Crystal & Space group & System & Theory & Remark & Result \\
\hline
Ag1 Cl1 (112̄0) & R3m, #160 & 10.4 Å thick layer & HSE12 & doubtful: it includes the strain energy of another functional's geometry & surface energy per unit area 0.22 J/m² \\
Nb1 O10 Ta1 V2 & P1, #1 & neutral O vacancy (site 8 of 10), periodic cell with 28 atoms & r²SCAN+D3(BJ) & doubtful & theoretical maximum gap around the Fermi energy 1.400 eV \\
O1 Ra1 (112̄0) & P6₃/mmc, #194 & 3.9 Å thick layer & r2SCAN meta-GGA & - & ionization potential 2.17 eV \\
Ag2 Co2 O6 Te1 & C2/m, #12 & - & r²SCAN+rVV10 & - & total magnetic moment per atom 0.55 Bohr magnetons per atom \\